First-principles data

Crystal & Symmetry & System & Theory & Volume [Å3/atom] \\
\hline
GaAlN2 & Pmc21 & -1% biaxial strain in the (001) plane & DFT-PBEsol & 10.8 \\
MgLuPt$_2$Al$_2$ intermetallic & #164 & - & DFT-PBEsol & 17.2 \\
Cd2SSe & P-4m2 & +3% biaxial strain in the (110) plane & DFT-PBEsol & 26.8 \\
MgAgInSn intermetallic & #156 & - & r²SCAN+SOC & 24.4 \\
Ti$_2$HfBi intermetallic & #123 & - & HSE12s & 19.9 \\
indium aluminum antimonide (In$_4$AlSb$_5$) & #119 & - & PET-OMat-S (machine-learned potential) & 35.2 \\
Pd$_6$In$_3$Hf$_2$Ga intermetallic & #65 & - & MS0 & 17.0 \\
Y3TiO & Pm-3m & - & SevenNet-l3i5 (machine-learned potential) & 21.0 \\
potassium sodium bromide (KNa$_4$Br$_5$) & #166 & - & DFT-HSE06 & 28.7 \\
CaPt2GaSi & I4mm & - & DFT-PBEsol & 17.5 \\
Zn$_3$TeS$_2$ & #24 & +3% equibiaxial strain in (001) & DFT (LDA) & 20.0 \\
La$_3$AuIn$_2$ intermetallic & #123 & - & vdW-DF2 & 32.4 \\
Al2SiGeTe6 & Cm & - & optB86b-vdW & 29.6 \\
palladium nickel silicide (PdNi$_3$Si$_4$) & #38 & - & optPBE-vdW & 12.7 \\
V$_3$Ti$_3$C$_2$N$_4$ & #156 & - & DFT-PBEsol & 9.0 \\
Sr$_2$CuZn intermetallic & #38 & - & DFT (LDA) & 26.4 \\
sodium gold selenide (NaAuSe) & #216 & - & DFT-r2SCAN & 22.2 \\
VSe2 & R3m & at 3 GPa & r²SCAN+D3(BJ) & 19.0 \\
LaYAuZn intermetallic & #216 & - & mBEEF & 24.7 \\
potassium silver bismuth chloride (KAgBiCl$_6$) & #5 & - & PET-MAD-S 1.6 (machine-learned potential) & 31.2 \\
CaRu2Al3 & P4/mmm & - & DFT-PBEsol & 16.2 \\
Sc$_3$Se$_2$S & #71 & - & DFT-PBEsol & 18.8 \\
TaSn3S5Se3 & Pm & - & rVV10 & 24.8 \\
WCuAl intermetallic & #69 & - & BLYP & 15.2 \\
lanthanum yttrium lutetium oxide (LaY$_2$LuO$_6$) & #156 & -0.5% equibiaxial strain in (0001) & DFT-HSE06 & 13.9 \\
Ag$_2$YLaSr$_2$Se$_6$ & #8 & - & DFT-r2SCAN & 27.2 \\
zirconium titanium vanadium oxide (Zr$_2$TiV$_3$O$_2$) & #44 & - & DFT-PBEsol & 13.3 \\
B4AsBi3 & I-42m & - & DFT-PBEsol & 18.3 \\
hafnium telluride (HfTe) & #109 & - & DFT-r2SCAN & 23.5 \\
ZnHg3Se4 & Amm2 & - & Stillinger-Weber (force field) & 28.9 \\
TiRb$_2$F$_4$Cl$_2$ & #12 & - & DFT-HSE06 & 22.4 \\
CaPtCu$_2$ intermetallic & #160 & - & r²SCAN+rVV10 & 18.7 \\